First-principles data

Li2ScMnSe4 [P2/m] / PBEsol+DMFT / calculated electronic band gap: 0.00 eV
CrAl5 [P6_322] / LDA (VWN) / calculated electronic band gap: 0.00 eV
RbBaAs [P6_3/mmc], cell parameters taken from KBaAs / GW (G0W0 from HSE06) / calculated electronic band gap: 1.47 eV
CaIn2PbIBr5 [P1] / DD-r2SCANH / calculated electronic band gap: 4.51 eV
Ti3Zn2Ga [Cmmm] / PBEsol+DMFT / calculated electronic band gap: 0.00 eV
ZnTiF6 [Fm-3m], (001)-plane biaxial strain: +1.5% / r2SCAN50 / calculated electronic band gap: 10.91 eV
CsRb2InBr4 [P2/m] / TASK / calculated electronic band gap: 4.97 eV
Ni5AuSn6 [R-3] / HSE06 / calculated electronic band gap: 0.00 eV
CsIn2ClBr2 [I4/mmm] / evGW@r2SCAN / calculated electronic band gap: 3.76 eV
Ga2BP3 [P3m1], -1.5% biaxial strain in the (0001) plane / TPSSh / calculated electronic band gap: 1.34 eV
As4Se3 [R-3m], P = 4.5 GPa / HSE06+D3(BJ) / calculated electronic band gap: 0.00 eV
Au2ZnGeTe4 [I-4], cell parameters taken from Ag2ZnGeTe4 / HISS+SOC (remark: doubtful: so small a gap may close between the k-points) / calculated electronic band gap: 0.02 eV
InAl2N3 [P-3m1], +3% [1-100] uniaxial strain / HSE06 / calculated electronic band gap: 3.61 eV
ZrSb2O6F2 [P-3m1] / M06 / calculated electronic band gap: 4.93 eV
Ti2SiC [P4/mmm], +0.5% uniaxial strain along [100] / TPSS / calculated electronic band gap: 0.00 eV
ordered In0.25Al0.75Sb [Cm] / HSE06 / calculated electronic band gap: 1.53 eV